crystal, symmetry, case, theory, remark, result, experimental value
Ga2AlSbAs2, "Cm, No. 8", "substitutional Ge on the As site (GeAs) (next to 1 Al and 3 Ga), 12.5% Ge-doped", DFT-LDA, "doubtful: the k-mesh, or the interpolation on it, may be too coarse", computed widest gap in the density of states around EF 0.267 eV, -
Nb4C5, "I4/m, No. 87", -, r2SCAN meta-GGA, -, computed band gap 0.0 eV, -
HfZrCN, "R3m, No. 160", "substitutional Mo on the Hf site (MoHf), substitution level 1/7", GGA-PBE, -, D(E) averaged from about 0.4 eV below to about 0.4 eV above EF 0.233 states/eV per atom, -
orthorhombic tridymite (SiO2), C2221, "(110) surface, 13.1 Å film", GGA-PBE, -, EA 4.7 eV, SiO2 (phase not stated): electron affinity = 0.9 eV
ordered Li3Sb0.5As0.5, "R-3m, No. 166", "neutral Sb-site vacancy (VSb), supercell of 32 atoms", DFT-LDA, "doubtful: the moment doesn't fit the electron count, so bands are partly filled on this k-mesh", M_tot per cell 0.777 μB; maximum site-projected spin moment 0.019 μB, -
CdSnP2, "R3m, No. 160", "(11-20) surface plane, 6.3-Å-thick slab", PBE+D3(BJ), -, computed band gap 0.0 eV, "bulk CdSnP2 (I-42d): band gap = 1.23 eV (77 K, direct, A transition, photoluminescence)"
L12 Pd3Fe, -, "(111) surface plane, 6.7-Å-thick slab", GGA-PBE, -, average distance from each atom to its closest neighbor 2.684 angstrom; height difference between the highest and lowest nuclei in the film 4.480 angstrom; minimum interatomic distance 2.644 angstrom, -
WC-type ZrS, -, "(11-20) surface plane, 3.5-Å-thick slab", GGA-PBEsol, doubtful: it includes the strain energy of another functional's geometry, E_surf 1.6 J/m2, -
orthorhombic CaCl2, "Pnnm, No. 58", "substitutional Te on the Cl site (TeCl), substitution level 1/16", r2SCAN meta-GGA, -, length of lattice vector a 6.286 angstrom; unit-cell parameter b 6.581 angstrom; lattice parameter c 4.183 angstrom; mean dopant–neighbour distance over the 3 closest atoms 3.071 angstrom; per-atom volume change ΔV/V0 2.318 %, -
AgTiGe, "P-62m, No. 189", "(10-10) surface plane, 17.5-Å-thick slab", GGA-PBE, -, WF 3.9 eV, -
chalcopyrite CuInSe2, -, "(110) surface plane, 8.2-Å-thick slab", GGA-PBE, -, EA 4.3 eV, CuInSe2 (I-42d): electron affinity = 4.6 eV
TiGeSi, "C2/c, No. 15", -, GGA-PBE, -, volume 15 A^3/atom, -
GaAlNAs, "P3m1, No. 156", "neutral N-site vacancy (VN) (next to 1 Al), 36-atom supercell, referenced to the pure elements", GGA-PBE, -, defect formation energy 1.8 eV, -
lonsdaleite Ge, -, "(10-10) surface plane, hydrogen-terminated film, 10.4 Å thick", rSCAN, -, EA 3.6 eV, -
AlN, -, -, GGA-PBE, -, hole effective mass (harmonic mean over directions) 0.656 m_0, -
Ge2TeSe, R3m, -, GGA-PBEsol, -, volume 24 A^3/atom, -